DFT results

compound; space group; case; method; ρλ along the c-axis [10⁻¹⁶ Ω m²]
Cu₂AgNi; P4mm, #99; -; PBE; 9.969
SnAg₂Au; P3m1, #156; -; PBE; 12.74
Ni2Ga3; P-3m1; -; PBEsol; 17.64
Ti₃CN₂; P3̄m1, #164; on the lattice of Hf3CN2; PBE; 10.80